DFT results

[LDA] hexagonal NbMoTe4 (space group No. 187) (remark: doubtful: it includes the strain energy of another functional's geometry): formation energy = -0.37 eV per atom
[LDA] AsGaSe2Te (space group R3m): density of states at the Fermi level = 0.088 states/eV per atom